According to hybrid DFT (HSE06), Pu3Al [P4mm] (+3.6% biaxial strain in the (001) plane) has a net spin moment of 0.00 Bohr magnetons per atom. At the DFT (r2SCAN) level, BiMoN3 [Ama2] (-1% uniaxial strain along [100]) shows a calculated minimum direct band gap of 1.437 eV. At the DFT (r2SCAN) level, CaMgPd2Si2 [P-3m1] (+1% uniaxial strain along [11-20]) shows a mean transverse normal strain of -0.311 %. According to HSE06+BSE, alpha-silver gallium oxide [R-3m] has a refractive index at 589 nm including excitonic effects of 2.517. According to hybrid DFT (HSE06), Cs2SnF2Br2Cl2 [Fmmm] has a calculated E_gap of 4.21 eV. At the AM05 level, TiMo2 [Fd-3m] shows a density of states within about 0.2 eV of the Fermi energy of 0.572 states/eV per atom. At the PET-MAD-S 1.6 (machine-learned potential) level, LiBaPb3B3N6 [R-3m] (remark: without LO-TO splitting) shows a highest Γ-point phonon frequency of 1618 cm-1. At the DFT (PBEsol) level, Ni3In4Sn [P4mm] (+2.25% uniaxial strain along [110]) shows a volume of 17.9 Å^3/atom. According to DFT (r2SCAN), CaSb2VO6 [R3] has a largest local magnetic moment (spin contribution) of 1.000 μ_B. According to DFT (r2SCAN), Ag3Rh3Cu6Al4 [Cm] has a Debye temperature from elastic wave velocities of 341.1 K. According to SG4, NdRh6Ge4 [P-6m2] has a reflectance R at λ = 589 nm of 52.15 %, a n(589 nm) of 3.467, an absorption index k at 589 nm of 3.004, a n(193 nm) of 1.859 and an absorption index k at 193 nm of 1.956. According to MACE-MPA-0 (machine-learned potential), Li2Cu2O3 [I41/amd] has a minimum optical phonon frequency ω_min at the Γ point (imaginary modes negative) of 26.03 cm-1.